formula & space group & case & functional & average nearest-neighbour interatomic distance [Å] & slab thickness between the outermost nuclei [Å] & smallest interatomic separation [Å] \\
\hline
cubic Li2MgIn (110) & #225 & 11.7 Å thick film & r²SCAN & 2.852 & 10.11 & 2.798 \\
orthorhombic Mn2Rh3Ge (010) & #65 & 19.2 Å thick film & GGA-PBEsol & 2.538 & 17.17 & 2.449 \\
tetragonal Na3AuO2 (100) & #136 & 9.7 Å thick film & HSE & 2.122 & 9.582 & 1.965 \\
BaMgS2 & Pnma & (100) surface, 10.7 Å film & HSE & 2.559 & 12.14 & 2.319 \\